DFT results

[r2SCAN] FeSc6 (space group Pnma, orthorhombic): formation enthalpy = 0.07 eV per atom
[r2SCAN] Mg4Ca3Sr (space group P4/mmm, tetragonal): formation enthalpy = -0.07 eV per atom
[r2SCAN+rVV10] Ba7Sb4O (space group C2/m, monoclinic): formation enthalpy = -1.49 eV per atom
[r2SCAN] FeMn3Na3S8 (space group R-3m, rhombohedral): formation enthalpy = -0.96 eV per atom
[r2SCAN] Hg3O2Cl2 (space group P21/c): formation enthalpy = -0.58 eV per atom
[r2SCAN] RuTaTi4 (space group C2/m, monoclinic): formation enthalpy = -0.26 eV per atom
[r2SCAN] Ti2MoRu (space group P4/mmm): formation enthalpy = -0.42 eV per atom
[r2SCAN] Pt2Pd2Ta3 (space group Cmmm, orthorhombic): formation enthalpy = -0.50 eV per atom